TaSi5C6 [Pm] by MACE-MPA-0 (machine-learned potential) -> VRH shear modulus G 107.0 GPa, modulus of elasticity (Hill average) 270.9 GPa
AlGa₂In₂N₅ [C222] by DFT (r2SCAN) -> theoretical bandgap energy 1.03 eV
Al3PAs2 [P3m1] by DFT (PBEsol) -> lowest q = 0 optical phonon frequency ν_opt (minus sign if imaginary) 47.96 1/cm, mean electronic dielectric constant ε_∞ 9.122
B20 CoSi [P2₁3], +1.2% biaxial strain in the (001) plane by DFT (PBEsol) -> ρ 6.748 g/cm3, mean nearest-neighbour distance 2.302 Å, minimum first-shell distance around Co 2.302 Å, maximum distance from Co to its first-shell neighbors 2.722 Å, lattice strain perpendicular to the (001) planes -0.892 % [expt.: unstrained CoSi (P213): density 6.582 g/cm³ (X-ray)]